Computed values

## Mn₂CoSi in Pmmm
PBEsol results
density of states within about 0.4 eV of the Fermi level: 0.694 states/eV per atom
spin polarisation near the Fermi level: 62.36 %
largest spin moment on one atom: 2.541 μB

## Mn₄Al₁₃Si₄ in I-4m2
r²SCAN results
density of states within about 0.4 eV of the Fermi level: 0.392 states/eV per atom
spin polarisation near the Fermi level: 10.49 %

## Sr₂Pt₄Zn₃In in P-4m2
optB88-vdW results
density of states within about 0.4 eV of the Fermi level: 0.351 states/eV per atom

## Pt2BiSe3 in R-3m, In substituting for Bi, 1 in 4
OFR2 results
density of states within about 0.4 eV of the Fermi level: 0.391 states/eV per atom

## CaScSn₆ in P4/mmm, Hf-for-Ca substitution (HfCa), 1/4 substitution
r²SCAN results
remark: doubtful
density of states within about 0.4 eV of the Fermi level: 0.450 states/eV per atom

## Ru4IrCo9 in P3m1
optPBE-vdW results
remark: doubtful
density of states within about 0.4 eV of the Fermi level: 1.107 states/eV per atom
spin polarisation near the Fermi level: -20.02 %
largest spin moment on one atom: 1.627 μB

## YAu₂Ga₂ in Cmme
r²SCAN+D3(BJ)+SOC results
density of states within about 0.4 eV of the Fermi level: 0.390 states/eV per atom

## CoIn₅ in I4/mcm, (100) face, 10.4 Å thick film
r²SCAN results
density of states within about 0.4 eV of the Fermi level: 0.598 states/eV per atom